crystal; space group; case; theory; remark; ⁶⁹Ga A-tensor eigenvalue of least magnitude [MHz]; ⁶⁹Ga principal hyperfine coupling constant (second largest in magnitude) [MHz]; ⁶⁹Ga principal hyperfine coupling constant (largest in magnitude) [MHz]
wurtzite GaN; P63mc; Al on Ga's site next to Li on Ga's site, charge -1, spin 1/2, about C1 symmetry, nucleus: Ga with 4 N at 1.93 to 1.97 Å, 1.94 Å from the atom with the most spin; DFT-HSE06; the isotropic part lacks core polarization; -93.1; -93.6; -94.5